Computed values

At the r²SCAN+D3(BJ) level, a sheet of tetradymite-type Bi2SeTe2 (R-3m) (2 layers) shows a cleavage energy Ecl of 0.31 J/m^2.
According to LDA, a sheet of GeBi2Te4 (R-3m) (1 layer) has a cleavage energy Ecl of 0.28 J/m^2.
At the rev-vdW-DF2 level, a sheet of ε-GaTe (P-6m2) (2 layers) shows a cleavage energy Ecl of 0.24 J/m^2.
According to PET-OMat-S+D3(BJ) (machine-learned potential), a freestanding sheet of In4S3Te3 (Cm, #8) (1-layer-thick film) has a cleavage energy Ecl of 0.36 J/m^2.
At the PBE+D3(BJ) level, a sheet of TaVO5 (P21/m) (2 layers) shows a cleavage energy Ecl of 0.42 J/m^2.
At the rev-vdW-DF2 level, a freestanding sheet of PbGeS3 (P2_1/c, #14) (2-layer-thick film) shows a cleavage energy Ecl of 0.41 J/m^2.
According to PET-MAD-S 1.6+D3(BJ) (machine-learned potential), a freestanding sheet of stannous oxide (Pmn2_1, #31) (1-layer-thick film) has a cleavage energy Ecl of 0.31 J/m^2.
At the PET-OMat-S+D3(BJ) (machine-learned potential) level, a freestanding sheet of Bi3SbTe6 (Cm, #8) (1-layer-thick film) shows a cleavage energy Ecl of 0.40 J/m^2.
At the PBE+D3(BJ) level, a freestanding sheet of MoPI (P6_3mc, #186) (1-layer-thick film) shows a cleavage energy Ecl of 1.20 J/m^2.
According to PBE+D3(BJ), a freestanding sheet of SnNbVS6 (Cm, #8) (2-layer-thick film) has a cleavage energy Ecl of 0.49 J/m^2.
According to r²SCAN+rVV10, a freestanding sheet of Sn2GeZnO4 (Pm, #6) (2-layer-thick film) has a cleavage energy Ecl of 0.45 J/m^2.
At the PET-OMat-S+D3(BJ) (machine-learned potential) level, a sheet of WSeTe (P-3m1) (2 layers) shows a cleavage energy Ecl of 0.54 J/m^2.